Simulation summary

harmonic transition-state theory on r2SCAN+rVV10//rev-vdW-DF2 gives the elementary step HCHO(ad) → CH2(ad) + O(ad) on acac-modified Mo(110) (ligand density 2.3 nm⁻²) (1.75 nm² cell, acac: acetylacetonate) (remark: the same calculation in rev-vdW-DF2 missed its lab check on clean surfaces' barriers; the layer has a lower arrangement that the search missed) a base-10 logarithm of the forward reaction rate constant in s⁻¹ at 200 °C of 7.8, a base-10 logarithm of the forward reaction rate constant in s⁻¹ at 300 °C of 8.7 and a base-10 logarithm of the forward reaction rate constant in s⁻¹ at 400 °C of 9.4.

harmonic transition-state theory on RPBE//rev-vdW-DF2 gives the reaction Ru(PhEt)* → Ru* + PhEt* on Ru(10-15) (PhEt: ethylbenzene) (remark: an adsorbate's ring lies on the surface, and has nearly left its metal; the barrier may be too low, as DFT didn't follow the whole path) a base-10 logarithm of the forward reaction rate constant in s⁻¹ at 200 °C of 1.8, a base-10 logarithm of the forward reaction rate constant in s⁻¹ at 300 °C of 3.7 and a base-10 logarithm of the forward reaction rate constant in s⁻¹ at 400 °C of 5.1.

harmonic transition-state theory on rev-vdW-DF2 gives the reaction Rh(C2H4)2(acac)* → Rh(CH3C(O)CHC(CH2)O)(C2H4)2* + H* on Rh(111) precovered with 11.4 Al per nm² (1.57 nm² cell, acac: acetylacetonate) (remark: this method missed its lab check on clean surfaces' barriers; the surface itself rearranges; it may split as it lands; the layer has a lower arrangement that the search missed; the barrier may be far too high, as the path may not begin at the reactant's lowest pose; the search may have missed a lower arrangement of the layer; may be too fast, as any rise to the separated fragments isn't counted) a base-10 logarithm of the forward reaction rate constant in s⁻¹ at 200 °C of -6.7, a base-10 logarithm of the forward reaction rate constant in s⁻¹ at 300 °C of -3.0 and a base-10 logarithm of the forward reaction rate constant in s⁻¹ at 400 °C of -0.5.

harmonic transition-state theory on RPBE//rev-vdW-DF2 predicts that the reaction Ir(cyclo[CCH2CH2CHCHCH2CH2CH])(Cp)* → Ir(Cp)* + cyclo[CCH2CH2CHCHCH2CH2CH]* on Ir(111) (remark: an adsorbate's ring lies on the surface, and has nearly left its metal; no saddle was found on the path) has a base-10 logarithm of the forward reaction rate constant in s⁻¹ at 200 °C of 1.5, a base-10 logarithm of the forward reaction rate constant in s⁻¹ at 300 °C of 3.8 and a base-10 logarithm of the forward reaction rate constant in s⁻¹ at 400 °C of 5.5.